Calculated properties

Ge_Sn in free-standing monolayer 1T-SnSe₂; r²SCAN+rVV10 (remark: depends on the cell's size; the carrier is lower when delocalised; one charge is never the lowest in HSE06 (negative U); such values missed their lab check); (+/0) defect level above the top of the valence band -0.63 eV; (+/0) defect level below the bottom of the conduction band 1.74 eV; ε(+1/0) − E_vac -6.97 eV
clean Ru(0001), reaction C2H3O2* → C2H3O* + O* at a full inhibitor layer of acetic acid (bound by AcOH → C2H3O2* + ½ H2; 7.6 per nm²), supercell area of 1.57 nm²; rev-vdW-DF2//r²SCAN+rVV10 (remark: r2SCAN+rVV10 missed its lab check on layers' densities and losses; other bonds change too); reaction barrier 2.71 eV
diamond cubic Si (Fd-3m), interstitial Y, charge +1, spin 1, about C3v symmetry, nucleus: Si with 4 Si at 2.35 to 2.36 Å, 5.97 Å from the atom with the most spin, mean of 6 alike; r²SCAN on HSE06 geometries (remark: the ground state is unsure); site spin magnetisation (Voronoi-cell integration) 0.008 electrons
reaction Al(C2H5)3* → Al(C2H5)2* + C2H5* on Al-terminated RuAl(100) precovered with 1.9 tmm per nm², 1.07 nm² cell, tmm: trimethylenemethane; harmonic transition-state theory on rev-vdW-DF2 (remark: this method missed its lab check on clean surfaces' barriers; the barrier may be too high, as the path starts above the reactants' lowest state; may be too fast, as any rise to the separated fragments isn't counted); log10(k_f/s⁻¹) at 200 °C 1.1; log10(k_f/s⁻¹) at 300 °C 3.2; log10(k_f/s⁻¹) at 400 °C 4.7; decadic logarithm of the reactive sticking coefficient at 300 °C in the absence of blocking by the layer -3.3